| Formula | Space group | System | Theory | Remark | Result |
|---|---|---|---|---|---|
| Sr2YAlS5 | Cmc21, #36 | n-type conduction | HSE06 + spin-orbit coupling | - | thermopower S with 1e+18 carriers/cm³ at 300 K -424 μV K⁻¹; thermopower S with 1e+19 carriers/cm³ at 300 K -232 μV K⁻¹; thermopower S with 1e+20 carriers/cm³ at 300 K -83 μV K⁻¹ |
| SrCu4As2 | R-3m, #166 | n-type conduction | r²SCAN + spin-orbit coupling | The undoped crystal's own electrons and holes change the coefficient by 10 μV/K or more up to 10²¹ per cm³ at 300 K, up to 10²¹ at 600 K and up to 10²¹ at 900 K, and the second set's often at heavier doping and lower temperature too. Those values hang on the overlap, and on giving electrons and holes the same relaxation time. r2SCAN can close a real gap. HSE06 gives these bands no gap | thermopower S with 1e+18 carriers/cm³ at 300 K -13 μV K⁻¹; thermopower S with 1e+19 carriers/cm³ at 300 K -13 μV K⁻¹; thermopower S with 1e+20 carriers/cm³ at 300 K -13 μV K⁻¹; thermopower S with 1e+21 carriers/cm³ at 300 K -9 μV K⁻¹ |
| La2YScO6 | P21/c, #14 | holes | r²SCAN + spin-orbit coupling | - | thermopower S with 1e+18 carriers/cm³ at 300 K 728 μV K⁻¹; thermopower S with 1e+19 carriers/cm³ at 300 K 529 μV K⁻¹; thermopower S with 1e+20 carriers/cm³ at 300 K 333 μV K⁻¹; thermopower S with 1e+21 carriers/cm³ at 300 K 152 μV K⁻¹ |
| KSnSb | P63mc | holes | HSE06 + spin-orbit coupling | - | thermopower S with 1e+18 carriers/cm³ at 300 K 350 μV K⁻¹; thermopower S with 1e+19 carriers/cm³ at 300 K 168 μV K⁻¹; thermopower S with 1e+20 carriers/cm³ at 300 K 60 μV K⁻¹ |
| ZnZrNb2O8 | P2, #3 | holes | r²SCAN + spin-orbit coupling | - | thermopower S with 1e+18 carriers/cm³ at 300 K 713 μV K⁻¹; thermopower S with 1e+19 carriers/cm³ at 300 K 515 μV K⁻¹; thermopower S with 1e+20 carriers/cm³ at 300 K 319 μV K⁻¹; thermopower S with 1e+21 carriers/cm³ at 300 K 142 μV K⁻¹ |
| CsCa(NO2)3 | R3, #146 | n-type conduction | HSE06 + spin-orbit coupling | The electrons are so heavy that they may hop rather than move in bands, which the calculation assumes | thermopower S with 1e+18 carriers/cm³ at 300 K -743 μV K⁻¹; thermopower S with 1e+19 carriers/cm³ at 300 K -545 μV K⁻¹; thermopower S with 1e+20 carriers/cm³ at 300 K -348 μV K⁻¹; thermopower S with 1e+21 carriers/cm³ at 300 K -159 μV K⁻¹ |
| Sr2AgAuO4 | C2/m | electrons | r²SCAN + spin-orbit coupling | - | thermopower S with 1e+18 carriers/cm³ at 300 K -637 μV K⁻¹; thermopower S with 1e+19 carriers/cm³ at 300 K -439 μV K⁻¹; thermopower S with 1e+20 carriers/cm³ at 300 K -245 μV K⁻¹; thermopower S with 1e+21 carriers/cm³ at 300 K -81 μV K⁻¹ |
| Sr3La4O9 | Cc, #9 | n-type conduction | r²SCAN + spin-orbit coupling | - | thermopower S with 1e+18 carriers/cm³ at 300 K -607 μV K⁻¹; thermopower S with 1e+19 carriers/cm³ at 300 K -409 μV K⁻¹; thermopower S with 1e+20 carriers/cm³ at 300 K -216 μV K⁻¹; thermopower S with 1e+21 carriers/cm³ at 300 K -70 μV K⁻¹ |
| ZrSe2 | P63mc, #186 | n-type conduction | HSE06 + spin-orbit coupling | - | thermopower S with 1e+18 carriers/cm³ at 300 K -656 μV K⁻¹; thermopower S with 1e+19 carriers/cm³ at 300 K -457 μV K⁻¹; thermopower S with 1e+20 carriers/cm³ at 300 K -262 μV K⁻¹; thermopower S with 1e+21 carriers/cm³ at 300 K -81 μV K⁻¹ |
| La2SnO5 | Pbam | electrons | r²SCAN + spin-orbit coupling | - | thermopower S with 1e+18 carriers/cm³ at 300 K -386 μV K⁻¹; thermopower S with 1e+19 carriers/cm³ at 300 K -197 μV K⁻¹; thermopower S with 1e+20 carriers/cm³ at 300 K -62 μV K⁻¹ |
| PtSnS | Pca21, #29 | holes | r²SCAN + spin-orbit coupling | The undoped crystal's own electrons and holes change the coefficient by 10 μV/K or more up to 10¹⁹ per cm³ at 900 K, and the second set's often at heavier doping and lower temperature too. Those values hang on the gap, and on giving electrons and holes the same relaxation time. r2SCAN usually makes a gap too narrow. HSE06 gives these bands a gap of 1.03 eV | thermopower S with 1e+18 carriers/cm³ at 300 K 579 μV K⁻¹; thermopower S with 1e+19 carriers/cm³ at 300 K 383 μV K⁻¹; thermopower S with 1e+20 carriers/cm³ at 300 K 205 μV K⁻¹; thermopower S with 1e+21 carriers/cm³ at 300 K 68 μV K⁻¹ |
| Rb3(CO3)F | R-3c, #167 | n-type conduction | r²SCAN + spin-orbit coupling | - | thermopower S with 1e+18 carriers/cm³ at 300 K -410 μV K⁻¹; thermopower S with 1e+19 carriers/cm³ at 300 K -218 μV K⁻¹; thermopower S with 1e+20 carriers/cm³ at 300 K -71 μV K⁻¹ |
| ordered Ba1.5Sr0.5Si | Pmc21, #26 | n-type conduction | r²SCAN + spin-orbit coupling | The undoped crystal's own electrons and holes change the coefficient by 10 μV/K or more up to 10¹⁸ per cm³ at 600 K and up to 10¹⁹ at 900 K, and the second set's often at heavier doping and lower temperature too. Those values hang on the gap, and on giving electrons and holes the same relaxation time. r2SCAN usually makes a gap too narrow. HSE06 gives these bands a gap of 0.60 eV | thermopower S with 1e+18 carriers/cm³ at 300 K -423 μV K⁻¹; thermopower S with 1e+19 carriers/cm³ at 300 K -232 μV K⁻¹; thermopower S with 1e+20 carriers/cm³ at 300 K -83 μV K⁻¹; thermopower S with 1e+21 carriers/cm³ at 300 K -33 μV K⁻¹ |
| Au2SnS3 | Cmc21, #36 | n-type conduction | HSE06 + spin-orbit coupling | - | thermopower S with 1e+18 carriers/cm³ at 300 K -516 μV K⁻¹; thermopower S with 1e+19 carriers/cm³ at 300 K -321 μV K⁻¹; thermopower S with 1e+20 carriers/cm³ at 300 K -147 μV K⁻¹; thermopower S with 1e+21 carriers/cm³ at 300 K -43 μV K⁻¹ |
| Rb2Be2Si2O7 | Pnn2 | electrons | HSE06 + spin-orbit coupling | - | thermopower S with 1e+18 carriers/cm³ at 300 K -402 μV K⁻¹; thermopower S with 1e+19 carriers/cm³ at 300 K -211 μV K⁻¹; thermopower S with 1e+20 carriers/cm³ at 300 K -67 μV K⁻¹ |
| Mg2Nb2O7 | C2/m, #12 | holes | r²SCAN + spin-orbit coupling | - | thermopower S with 1e+18 carriers/cm³ at 300 K 583 μV K⁻¹; thermopower S with 1e+19 carriers/cm³ at 300 K 386 μV K⁻¹; thermopower S with 1e+20 carriers/cm³ at 300 K 200 μV K⁻¹; thermopower S with 1e+21 carriers/cm³ at 300 K 86 μV K⁻¹ |
| YAuO2 | R-3m | electrons | HSE06 + spin-orbit coupling | - | thermopower S with 1e+18 carriers/cm³ at 300 K -498 μV K⁻¹; thermopower S with 1e+19 carriers/cm³ at 300 K -303 μV K⁻¹; thermopower S with 1e+20 carriers/cm³ at 300 K -127 μV K⁻¹; thermopower S with 1e+21 carriers/cm³ at 300 K -32 μV K⁻¹ |
| Sr4Cu2O7 | P21/c, #14 | n-type conduction | r²SCAN + spin-orbit coupling | The undoped crystal's own electrons and holes change the coefficient by 10 μV/K or more up to 10¹⁹ per cm³ at 900 K, and the second set's often at heavier doping and lower temperature too. Those values hang on the gap, and on giving electrons and holes the same relaxation time. r2SCAN usually makes a gap too narrow. HSE06 gives these bands a gap of 2.18 eV | thermopower S with 1e+18 carriers/cm³ at 300 K -678 μV K⁻¹; thermopower S with 1e+19 carriers/cm³ at 300 K -480 μV K⁻¹; thermopower S with 1e+20 carriers/cm³ at 300 K -283 μV K⁻¹; thermopower S with 1e+21 carriers/cm³ at 300 K -101 μV K⁻¹ |
| SnGeS3 | P21/c, #14 | holes | r²SCAN + spin-orbit coupling | - | thermopower S with 1e+18 carriers/cm³ at 300 K 471 μV K⁻¹; thermopower S with 1e+19 carriers/cm³ at 300 K 276 μV K⁻¹; thermopower S with 1e+20 carriers/cm³ at 300 K 108 μV K⁻¹; thermopower S with 1e+21 carriers/cm³ at 300 K 44 μV K⁻¹ |
| KBePO4 | Pna21, #33 | n-type conduction | HSE06 + spin-orbit coupling | - | thermopower S with 1e+18 carriers/cm³ at 300 K -417 μV K⁻¹; thermopower S with 1e+19 carriers/cm³ at 300 K -225 μV K⁻¹; thermopower S with 1e+20 carriers/cm³ at 300 K -73 μV K⁻¹ |
| La3Mg2Sb3O14 | R-3m, #166 | holes | r²SCAN + spin-orbit coupling | - | thermopower S with 1e+18 carriers/cm³ at 300 K 663 μV K⁻¹; thermopower S with 1e+19 carriers/cm³ at 300 K 466 μV K⁻¹; thermopower S with 1e+20 carriers/cm³ at 300 K 282 μV K⁻¹; thermopower S with 1e+21 carriers/cm³ at 300 K 154 μV K⁻¹ |
| ordered In1.5Ga0.5O3 | Ia-3, #206 | n-type conduction | r²SCAN + spin-orbit coupling | - | thermopower S with 1e+18 carriers/cm³ at 300 K -296 μV K⁻¹; thermopower S with 1e+19 carriers/cm³ at 300 K -122 μV K⁻¹; thermopower S with 1e+20 carriers/cm³ at 300 K -32 μV K⁻¹ |
| CsSrCl3 | P4/mbm | electrons | r²SCAN + spin-orbit coupling | - | thermopower S with 1e+18 carriers/cm³ at 300 K -382 μV K⁻¹; thermopower S with 1e+19 carriers/cm³ at 300 K -193 μV K⁻¹; thermopower S with 1e+20 carriers/cm³ at 300 K -59 μV K⁻¹ |
| Y4N2Te2Se | C2/m, #12 | holes | r²SCAN + spin-orbit coupling | The undoped crystal's own electrons and holes change the coefficient by 10 μV/K or more up to 10¹⁸ per cm³ at 600 K and up to 10¹⁹ at 900 K, and the second set's often at heavier doping and lower temperature too. Those values hang on the gap, and on giving electrons and holes the same relaxation time. r2SCAN usually makes a gap too narrow. HSE06 gives these bands a gap of 1.05 eV | thermopower S with 1e+18 carriers/cm³ at 300 K 489 μV K⁻¹; thermopower S with 1e+19 carriers/cm³ at 300 K 295 μV K⁻¹; thermopower S with 1e+20 carriers/cm³ at 300 K 125 μV K⁻¹; thermopower S with 1e+21 carriers/cm³ at 300 K 25 μV K⁻¹ |
| Cu2ZnSnSeS3 | P1 | holes | HSE06 + spin-orbit coupling | - | thermopower S with 1e+18 carriers/cm³ at 300 K 528 μV K⁻¹; thermopower S with 1e+19 carriers/cm³ at 300 K 337 μV K⁻¹; thermopower S with 1e+20 carriers/cm³ at 300 K 176 μV K⁻¹; thermopower S with 1e+21 carriers/cm³ at 300 K 63 μV K⁻¹ |
| BaCaZnSb2 | Cmc21, #36 | holes | HSE06 + spin-orbit coupling | - | thermopower S with 1e+18 carriers/cm³ at 300 K 358 μV K⁻¹; thermopower S with 1e+19 carriers/cm³ at 300 K 173 μV K⁻¹; thermopower S with 1e+20 carriers/cm³ at 300 K 70 μV K⁻¹ |
| K4BeAs2 | R-3m, #166 | holes | HSE06 + spin-orbit coupling | The holes are so heavy that they may hop rather than move in bands, which the calculation assumes | thermopower S with 1e+18 carriers/cm³ at 300 K 768 μV K⁻¹; thermopower S with 1e+19 carriers/cm³ at 300 K 570 μV K⁻¹; thermopower S with 1e+20 carriers/cm³ at 300 K 374 μV K⁻¹; thermopower S with 1e+21 carriers/cm³ at 300 K 185 μV K⁻¹ |
| Ca2GeO4 | Pnma, #62 | holes | HSE06 + spin-orbit coupling | - | thermopower S with 1e+18 carriers/cm³ at 300 K 717 μV K⁻¹; thermopower S with 1e+19 carriers/cm³ at 300 K 518 μV K⁻¹; thermopower S with 1e+20 carriers/cm³ at 300 K 321 μV K⁻¹; thermopower S with 1e+21 carriers/cm³ at 300 K 131 μV K⁻¹ |
| Zr2Pd2AlBi | I-42d, #122 | holes | r²SCAN + spin-orbit coupling | The undoped crystal's own electrons and holes change the coefficient by 10 μV/K or more up to 10¹⁹ per cm³ at 600 K and up to 10²⁰ at 900 K, and the second set's often at heavier doping and lower temperature too. Those values, of which some even have their sign reversed, hang on the gap, and on giving electrons and holes the same relaxation time. HSE06 gives these bands a gap of 0.68 eV | thermopower S with 1e+18 carriers/cm³ at 300 K 655 μV K⁻¹; thermopower S with 1e+19 carriers/cm³ at 300 K 457 μV K⁻¹; thermopower S with 1e+20 carriers/cm³ at 300 K 264 μV K⁻¹; thermopower S with 1e+21 carriers/cm³ at 300 K 106 μV K⁻¹ |
| KBS2 | R-3c, #167 | n-type conduction | r²SCAN + spin-orbit coupling | - | thermopower S with 1e+18 carriers/cm³ at 300 K -720 μV K⁻¹; thermopower S with 1e+19 carriers/cm³ at 300 K -522 μV K⁻¹; thermopower S with 1e+20 carriers/cm³ at 300 K -323 μV K⁻¹; thermopower S with 1e+21 carriers/cm³ at 300 K -122 μV K⁻¹ |
| defect chalcopyrite CdGa2Te4 | - | holes | r²SCAN + spin-orbit coupling | - | thermopower S with 1e+18 carriers/cm³ at 300 K 398 μV K⁻¹; thermopower S with 1e+19 carriers/cm³ at 300 K 227 μV K⁻¹; thermopower S with 1e+20 carriers/cm³ at 300 K 119 μV K⁻¹; thermopower S with 1e+21 carriers/cm³ at 300 K 39 μV K⁻¹ |
| Li5ReN4 | Pmmn, #59 | n-type conduction | HSE06 + spin-orbit coupling | - | thermopower S with 1e+18 carriers/cm³ at 300 K -590 μV K⁻¹; thermopower S with 1e+19 carriers/cm³ at 300 K -392 μV K⁻¹; thermopower S with 1e+20 carriers/cm³ at 300 K -201 μV K⁻¹; thermopower S with 1e+21 carriers/cm³ at 300 K -65 μV K⁻¹ |